Simulation summary

Q: What does WC give for Ru8Ni (I4/mmm, #139) (remark: doubtful: it includes the strain energy of another functional's geometry)?
A: The E_form is 0.1 eV/atom.

Task: estimate the TM result for Ca3PBr3 (Pm-3m, #221).
Answer: E_form -1.9 eV/atom

Task: estimate the DFT (PBEsol) result for Sn2In3AlMn6Zr (P-6m2, #187).
Answer: E_form 0.0 eV/atom

Task: estimate the DFT (PBEsol) result for PtCoB2 (C2/m, #12).
Answer: E_form -0.1 eV/atom

Q: What does PET-OMAD-S (machine-learned potential) give for Zn4SSe2Te (Amm2, #38)?
A: The E_form is -0.6 eV/atom.

Q: What does TM give for V2Ti3HfSi4Ge2 (Pmm2, #25)?
A: The E_form is -0.5 eV/atom.

Q: What does DFT (r2SCAN) give for AgAuGe4P4 (P2/c, #13)?
A: The E_form is 0.2 eV/atom.

Q: What does r²SCAN+D3(BJ)-ATM give for CaKClBr2 (Cmcm, #63) (remark: doubtful: it includes the strain energy of another functional's geometry)?
A: The E_form is -2.5 eV/atom.

Q: What does DFT (LDA) give for NiTiZr2 (P4mm, #99) (remark: doubtful: it includes the strain energy of another functional's geometry)?
A: The E_form is -0.2 eV/atom.

Q: What does rVV10 give for an isolated sheet of InSbSe3 (Cmc21, #36) (1 layer)?
A: The E_form is -0.3 eV/atom.

Task: estimate the DFT (PBEsol) result for AuSbS2 (P-1, #2).
Answer: E_form -0.1 eV/atom

Task: estimate the DFT (PBEsol) result for Al4ScLa (F-43m, #216).
Answer: E_form -0.4 eV/atom

Q: What does PET-MAD-S 1.6 (machine-learned potential) give for GaAuCa (C2/m, #12)?
A: The E_form is -0.7 eV/atom.

Task: estimate the DFT (r2SCAN) result for TbCuSb2 (P4/nmm).
Answer: E_form -0.7 eV/atom

Q: What does DFT (r2SCAN) give for NbS2H (R3m, #160) (remark: doubtful: it includes the strain energy of another functional's geometry)?
A: The E_form is -1.0 eV/atom.

Task: estimate the DFT (LDA) result for Al2SrH2 (P-3m1, #164) (remark: doubtful: it includes the strain energy of another functional's geometry).
Answer: E_form -0.4 eV/atom

Task: estimate the rev-vdW-DF2 result for Pd2Au8Ag (C2/m) (remark: doubtful: it includes the strain energy of another functional's geometry).
Answer: E_form -0.1 eV/atom

Q: What does DFT (r2SCAN) give for BiAcLi2RbSb (C2/m, #12)?
A: The E_form is -0.9 eV/atom.

Task: estimate the MS-B86bl result for Zr2PdCo3Si4 (C222, #21).
Answer: E_form -0.8 eV/atom

Q: What does PET-OMAD-S (machine-learned potential) give for Hf2TeSe7 (Pm)?
A: The E_form is -0.8 eV/atom.

Task: estimate the DFT (r2SCAN) result for Al2In3AsSb4 (I-4m2, #119).
Answer: E_form -0.3 eV/atom

Task: estimate the DFT (LDA) result for SrBaPBr (R3m, #160) (remark: doubtful: it includes the strain energy of another functional's geometry).
Answer: E_form -1.7 eV/atom

Task: estimate the DFT (PBEsol) result for V4TiNbGa4 (P4/m).
Answer: E_form -0.2 eV/atom

Task: estimate the DFT (LDA) result for GaCuZr (Pnma, #62) (remark: doubtful: it includes the strain energy of another functional's geometry).
Answer: E_form -0.5 eV/atom